First-principles data

## C (space group Fd-3m), La on C's site
r2SCAN results
distance from the La atom to its nearest neighbour, C (charge -1): 2.02 Å
displacement of the La atom from the lattice site (charge -1): 0.05 Å